sapphire (aluminium oxide), Zn–Cl defect pair (ZnAl–ClO), charge +1, spin 1/2, about C1 symmetry, nucleus: Cl with 3 Al at 2.14 to 2.25 Å and 1 Zn at 2.41 Å, part of the defect, 2.7 Å from the atom with the most spin by DD-PBE0 on HSE06 geometries (remark: the isotropic part lacks core polarization) -> ³⁵Cl isotropic hyperfine coupling constant 1.13 MHz, axial part b of the chlorine-35 hyperfine interaction (where A∥ = a + 2b) 2.04 MHz
gallium monoarsenide, Si–O defect pair (SiAs–OAs), charge 0, Cs symmetry, local vibrational mode: the 5th highest of 6, mainly a stretch of Ga-Si by r2SCAN -> isotopic shift Δν in the harmonic approximation (³⁰Si relative to ²⁸Si at the Si atom of the defect) -8.5 cm^-1
AsH₃ on the bare (10-10) surface of wurtzite ZnO, coverage 0.75 × 10¹⁴ cm⁻², molecular state by HSE06-D3//r2SCAN+rVV10 (remark: not checked against measurements) -> adsorption energy (negative if bound) -0.94 eV
the gas-phase ligand exchange SiHCl3 + Ga(CH3)3 → SiHCl2CH3 + Ga(CH3)2Cl by ωB97X-D3(BJ) -> ΔS‡(298 K, 1 bar) relative to separated reactants on the singlet surface -188.7 J/(mol K), vibrational zero-point component of Δ‡H on the singlet PES referenced to the separated reactants 7.9 kJ/mol
hydroxylated m-ZrO₂(001) (7.5 bridging OH/nm²) after adsorption of 7.5 HF/nm², surface area of 1.07 nm² per cell by r2SCAN+rVV10 (remark: a rebuilt layer, which a real surface needn't reach) -> broken backbonds per supercell 4
hexagonal La2O3 in P-3m1, Co on La's site, net spin 2 μB at charge -2 and 1 μB at charge -3 by DD-r2SCAN (remark: it has rearranged away from the named sites; a lower electronic state was found; such values missed their lab check) -> E_abs for electron photoemission to the conduction band from q = -3 (vertical) 1.61 eV
amorphous In-Ga mixed oxide with a molar In-to-Ga ratio of 1:2, In atom (neighbours O at 2.10, 2.10, 2.20, 2.21, 2.26 and 2.34 Å; nearest metal Ga at 3.08 Å; 4.64 Å from the defect) at an O vacancy holding one H (charge 0; as H on metal; the missing O was bonded to 1 In and 2 Ga; nearest metals Ga at 1.7 Å, In at 2.1 Å, Ga at 2.4 Å, In at 3.0 Å and Ga at 3.6 Å) by LAK on r2SCAN geometries (remark: a learned potential made the glass; it may ionize in a larger cell; this form is never the stable one in HSE06) -> site-projected s spin magnetisation (PAW sphere) 0.003 electrons, p component of the local spin magnetization in the PAW sphere 0.001 electrons, d-orbital spin population in the atom's PAW sphere 0.001 electrons
Ga-P bond oxidation in an aqueous medium with HO₂⁻ as the oxidant (GaP represented by a Ga(OH)₂(H₂O)-PH₂ cluster), reactants plus 3 explicit H2O, etchant conc. 1 M, multistep oxidative route by PBE0-D3(BJ)/SMD//B3LYP-D4 (remark: this method missed its lab check; the metal has fewer neighbors than in many solids, so may react far more easily than its film; the metal may hold too few waters; ωB97M-V's barriers on metals are below measured ones) -> log10(k_Eyring/s⁻¹) per bond at 25 °C with 1 mol/L etchant -3.8
C in Fd-3m, Se on C's site, net spin 1 μB at charge -1 and 0 μB at charge -2, in a metastable form at charge -1 by DD-r2SCAN -> configuration coordinate displacement ΔQ for the -1/-2 transition 1.87 amu^½ Å, largest atomic displacement between the -1 and -2 charge states 0.29 Å
Rh₂Si in Pnma, Co₂Si structure with b < a < c, under uniaxial tensile stress in the [100] direction by RPBE (remark: not checked against measurements) -> engineering tensile strain at peak stress 20 %
bare C54-TiSi2(001), O atom (bonded to Si and Ti of the surface) of reacted Co(CO)3(NO) (split into C3CoO3 (on Si and Ti), N (on Si and Ti) and O (on Si and Ti)), coverage 0.64 per nm² by PBEsol ΔSCF on r2SCAN+rVV10 geometries (remark: not checked against measurements; the thin slab distorts; the surface is metastable, as it has a lower form; other products may be lower) -> BE(O 1s) + Φ(adsorbate-free surface) − BE(O 1s, O bonded to N in Co(CO)₃(NO) gas) -6.31 eV
amorphous In-Zn mixed oxide with a molar In-to-Zn ratio of 2:1, In atom (with a share of the trapped electrons; neighbours O at 2.19, 2.22, 2.26 and 2.27 Å; nearest metal In at 2.85 Å; 2.15 Å from the defect) at an O vacancy (charge 0; the missing O was bonded to 3 In and 1 Zn; nearest metals In at 2.0 Å, In at 2.1 Å, In at 2.5 Å, Zn at 2.8 Å and In at 3.0 Å) by HSE06 ΔSCF on r2SCAN geometries (remark: not checked against measurements; a learned potential made the glass; it may ionize in a larger cell) -> In 3d core-level binding energy shift relative to the In average in the defect-free film -0.37 eV
HF/H₃PO₄-mediated aqueous cleavage of the B-O bond, borosilicate glass cluster model B(OH)F-OSi(OH)₃, microsolvated by 3 additional H2O, c(preassociated etchant) = 1 mol/L, associative path by ωB97M-V/C-PCM//B3LYP-D4 (remark: this method missed its lab check; no saddle was found, so a constrained structure stands in for it) -> Gibbs free energy of the third transition state (B–O cleavage with 2 H transfers) relative to the separated reactants at 25 °C 31.1 kJ/mol
a free-standing (001) film of 6 cation layers cut from polar orthorhombic (Pca21) Hf0.5Zr0.5O2, polar axis c, Hf and Zr in alternate planes, 1×2 cell, with 2 × (OH⁻ added on the positive face and H⁺ added on the negative face), doped with 2 La for Hf and 1 O vacancy per 53 Å² cell, dopants in the middle layers by r2SCAN+rVV10 (remark: not checked against measurements; includes a rearrangement of a face; sensitive to the arrangement of H; its sign can depend on which middle layer the dopants took) -> doping-induced shift of the vacuum level at the positive polar face relative to that at the negative polar face -1.23 eV
Nb/1T-HfS₂ monolayer with one upper-face S monovacancy (one Nb atom, no substrate), adsorbed state reached from the upper face, periodic substrate layer of 47 atoms by r2SCAN+rVV10 -> highest occupied level relative to vacuum on the atom side -5.26 eV, energy of the lowest unoccupied state referenced to the atom-side vacuum level -4.68 eV
(-111)-oriented monoclinic HfO₂ with a hydroxylated surface holding 2.3 terminal OH, 2.3 bridged OH and 2.3 H₂O per square nanometre, O atom (in C9H21O3Ti; bonded to C and Ti; one of 2 alike) of the adsorbed product of the step O-H* + Ti(OiPr)4 → O-Ti(OiPr)3* + iPrOH, adsorbate coverage of 0.76 per nm² by PBEsol ΔSCF on r2SCAN+rVV10 geometries (remark: not checked against measurements; the product may have lower forms) -> O 1s XPS binding-energy shift w.r.t. O bonded to C and Ti in gas-phase Ti[OCH(CH3)2]4 -0.56 eV
aqueous [MoO(NO3)(OH)2(H2O)2], distorted octahedral, doublet, ligand bound by 1 O; ligand, in any protonation state: nitrate by ωB97M-V/SMD//B3LYP-D4 with no outer waters -> IAO-derived charge on the molybdenum atom 1.80 e, sum of IAO partial charges over the atoms of the NO₃ ligand -0.73 e, mean IAO charge of the hydroxo ligands -0.42 e, average intrinsic atomic orbital (IAO) charge per coordinated water molecule 0.16 e, q_IAO(O_oxo) -0.54 e, maximum hydrogen IAO charge 0.446 e
SiO₂ layer on the (001) surface of silicon, O atom (bonded to 2 Si at 1.62 to 1.64 Å with an angle of 167°; 3.8 Å from the defect's centre; 1.1 Å into the amorphous SiO2 from the interface) at a Si dangling bond (backed by three Si, a model of the Pb1 centre) with added Br (charge 0; at the interface) in a stack by PBEsol ΔSCF on HSE06 geometries (remark: atoms' shifts narrowly missed their lab check; one small model of the interface) -> O 1s core-level shift relative to the same atom in the defect-free structure -0.13 eV, initial-state O 1s binding energy shift relative to the same atom in the defect-free structure -0.09 eV, final-state (screening) contribution to the O 1s binding energy shift relative to the same atom in the defect-free structure -0.04 eV
(111) surface of copper, initially bare, with 18.2 hydrogen atoms added per square nanometer, recoil ejection of Cu from the surface, surface-normal outward recoil, Cu with 9 Cu-Cu / 3 Cu-H bonds to the surface, 0.85 Å below the topmost atom, lateral cell 0.66 nm², 0 K by r2SCAN+rVV10 on r2SCAN geometries (remark: the same calculation in r2SCAN missed its lab check on differences between elements' cohesive energies) -> energy cost of removing a neutral copper atom with all atomic positions fixed 5.58 eV
an N dangling bond (backed by three Ga) with S in place of the N near the interface of Si3N4 on the polar faces of GaN, 1.0 Å into the GaN from interface 2, the N face, (000-1), of GaN against Si3N4 by HISS (remark: one site in one model; the carrier is trapped on other atoms nearby; the same calculation in HSE06 missed its lab check) -> thermodynamic charge transition level ε(+2/+1) referenced to the GaN valence band maximum 0.84 eV
pristine Ag(111), ordered monolayer of the thiol C6HF5S (R-SH → RS* + ½ H2, R = pentafluorophenyl), molecular coverage 2.78 nm⁻², 1 per periodic cell by BEEF-vdW on rev-vdW-DF2 geometries (remark: this kind of calculation missed its lab check; without the metal adatoms that real thiolates bind; such changes were mostly too negative) -> ΔΦ 0.92 eV
3R-molybdenum(IV) sulfide in R3m, Ba replacing Mo (BaMo) by r2SCAN+rVV10 (remark: this charge state isn't settled) -> shortest Ba–S bond length, q = 0 2.69 Å, off-centre displacement of the Ba atom at charge 0 1.19 Å, shortest Ba–S bond length, q = -1 2.68 Å, off-centre displacement of the Ba atom at charge -1 1.07 Å, shortest Ba–S bond length, q = -2 2.70 Å, off-centre displacement of the Ba atom at charge -2 0.90 Å
O vacancy with 2 N in place of 2 O beside it near the interface of orthorhombic HfO2(100) on amorphous SiO2, at a depth of 0.7 Å in orthorhombic HfO₂, measured from interface 1 by HSE06 (remark: one site in one model; involves a charge at which two N have bonded as N2 or its anion; the defect moves or rebonds away from this site) -> net spin polarization N↑ − N↓ in charge state +2 0.00 μ_B
InAl₃P₄ in P-43m, Ru replacing In (RuIn), alloy with an ordered atomic arrangement by HSE06 -> shortest Ru–P bond length, q = -2 2.36 Å, off-centre displacement of the Ru atom at charge -2 0.00 Å
OH on S's site in free-standing monolayer SnS (puckered) by rev-vdW-DF2 (remark: not checked against measurements) -> formation energy when neutral (from O2 gas, H2 gas and α-S) -0.76 eV
β-Si₃N₄(0001) functionalized with 6.0 NH₂ and 6.0 NH per square nanometer, reaction N-H* + Zr(OMe)4 → N-Zr(OMe)3* + MeOH (first ligand exchange), in-plane supercell area of 1.50 nm² by HSE06-D3(BJ)//r2SCAN+rVV10 (remark: r2SCAN+rVV10 missed its lab check on barriers) -> forward barrier from the adsorbed state 0.77 eV, TS energy relative to isolated reactants -0.44 eV, ΔE‡_rev (adsorbed products → TS) 0.33 eV
beta-Ga2O3 in C2/m, Li on Ga's site next to N on O's site, charge 0, spin 1/2, on the O site with 3 Ga at a mean 1.91 Å and the Ga site with 6 O at a mean 2.00 Å, about C1 symmetry, nucleus: O with 1 N at 1.36 Å and 1 Ga at 1.96 Å, 1.36 Å from the atom with the most spin by HSE06 -> ¹⁷O isotropic hyperfine coupling constant -27.1 MHz, anisotropic ¹⁷O hyperfine coupling constant b (A∥ = a + 2b) -41.1 MHz, nuclear quadrupole coupling constant of ¹⁷O -11.3 MHz, EFG asymmetry (V_xx − V_yy)/V_zz 0.13, atomic spin population (Voronoi partitioning) 0.222 electrons, l = 0 projected spin population in the atom's PAW sphere 0.004 electrons
(101) surface of α-cristobalite SiO₂ with 4.9 Q³ silanols/nm², band of the antisymmetric Ti-O stretch of O bonded to C and Ti (mixed with the O-C stretch of CH3 bonded to O; one mode per cell) at the reacting site after the step Hf-O-H* + Ti(OMe)4 → Hf-O-Ti(OMe)3* + MeOH (earlier: HfCl4 binds at O-H and loses Cl as HCl, then H2O replaces the grafted group's Cl with OH, releasing HCl (three times)), in-plane cell area of 1.6 nm² by rev-vdW-DF2 (remark: the product may have lower forms) -> average bond length for the stretching mode 1.791 Å
polar orthorhombic (Pca21) ZrO2 with Ca on 6.25% of the cation sites and Mo on 6.25% of the cation sites, stress-free, one quasi-random Zr28Ca2Mo2O64 cell, uniform polarization reversal through the tetragonal structure by LDA (remark: not checked against measurements) -> energy difference between the reversed and initial states at fixed dopant positions -7.4 meV per formula unit, P_s = ΔP/2 along the c axis 55.8 μC/cm²
bare Cu2O(111), C atom (bonded to 2 C and N) of intact adsorbed aniline, coverage 0.81 per nm² by HSE06 ΔSCF on r2SCAN+rVV10 geometries (remark: not checked against measurements; another termination may be more stable; the surface is metastable, as it has a lower form; includes a rearrangement of the slab; less sure, as electrons probably drifted into a level that the hole pulls down) -> C 1s core-level shift relative to C bonded to N and 2 C in gas-phase aniline -0.13 eV
Ir in Fm-3m, randomly placed Pd atoms on Ir sites, 2.9 per 100 lattice sites by r2SCAN on PBEsol geometries -> g(E_F), electronic density of states per atom at the Fermi level 0.86 states/(eV atom)
Mg-substituted Pbca Hf₀.₅Zr₀.₅O₂ (antipolar orthorhombic), Mg/(all cations) = 6.25%, compensating O vacancy site fraction = 3.12%, polar-phase (111) in-plane lattice, ε_∥ = -2%, this phase in its lowest-energy epitaxial orientation, single quasirandom Hf₁₅Zr₁₅Mg₂O₆₂ supercell by r2SCAN+rVV10 -> effective coordination number of oxygen 3.5, mean bond length at O sites 2.122 Å